Simulation summary

Ag1 Ge1 In1 S4 (I-4, no. 82) by MACE-MPA-0+D3(BJ) (machine-learned potential) -> volume 24 Å³/atom
Bi1 C3 Lu1 N6 (R3, no. 146), under biaxial strain of +2% in the (0001) plane by HSE06 (remark: doubtful) -> hole mass (harmonic mean over directions) 2.411 m_e
C1 Co1 Fe2 La1 (P4/mmm, no. 123) by HSE06 (remark: doubtful: the cell isn't fully relaxed) -> formation energy 0.3 eV/atom
Se1 Y1 (Fm-3m, no. 225), lattice fixed to that of YPo by SOGGA11 -> density of states within about 0.2 eV of the Fermi level 0.778 states/eV per atom, mean Fermi velocity 5.956 10⁵ m/s
Cl3 Co1 Fe1 I1 (P1, no. 1) by HSE06 -> magnetic moment 1.2 μB/atom
CoNi2In3 (P-3m1) by PBEsol -> density of states within about 0.2 eV of the Fermi level 0.721 states/eV per atom, spin polarisation near the Fermi level -25.88 %, largest spin moment on one atom 0.495 μB, magnetocrystalline anisotropy (positive for an easy axis) 0.001 meV/atom, magnetocrystalline anisotropy per volume (positive for an easy axis) 0.013 MJ/m³, orbital moment of the most magnetic element 0.053 μB
MgZrNi4 (F-43m) by r2SCAN -> lattice constant a 6.803 Å, density 7.390 g/cm³, mean distance to the nearest neighbour 2.533 Å
Mo1 S1 Se9 Ta4 (R3m, no. 160), under biaxial strain of +1.2% in the (0001) plane by r2SCAN -> density of states within about 0.4 eV of the Fermi level 0.522 states/eV per atom